Calculated properties

1. Y6GaP2S3 (space group C2/m): r²SCAN density of electronic states at ε_F 0.25 per eV per atom
2. Nb32N3 (space group P2/m, #10): r²SCAN average atomic basin volume of niobium from Bader analysis 17.7 Å3, average atomic basin volume of nitrogen from Bader analysis 10.2 Å3
3. C10H15N3O4 (space group Pc): r2SCAN+rVV10 density of states effective mass for electrons 5.1 mₑ, conduction band effective density of states N_c at room temperature 2.9e+20 per cm³, energy difference between the first and second conduction bands 0.04 eV, effective hole mass 4.6 mₑ, hole DOS mass m_dh 4.4 mₑ, N_V (300 K) 2.3e+20 per cm³
4. La5Ni2Au (space group I4/mcm, #140): r²SCAN total spin moment (SOC included) 1.24 μB per formula unit
5. Sr2Ag4In5 (space group Immm, #71): r²SCAN C11 90.1 GPa, C12 31.1 GPa, C13 28.1 GPa, C22 70.1 GPa, C23 32.1 GPa, C33 123 GPa
6. Ca2Pd4InGe3 (space group P-4m2, #115): r²SCAN 4s-projected electron count per Ge site in the occupied bands 1.5, normalized first moment of the occupied Ge 4s projected density of states about E_F -8.85 eV, 4p-projected electron count per Ge site in the occupied bands 3.1, normalized first moment of the occupied Ge 4p projected density of states about E_F -3.17 eV
7. MoRuSi (space group Pnma): r²SCAN interband imaginary permittivity ε″ at 3 eV 19, interband imaginary permittivity ε″ at 5 eV 10
8. AcAuGa6 (space group P4/mmm, #123): r²SCAN maximum ρλ over the transport axes 37.5 ×10⁻¹⁶ Ω m²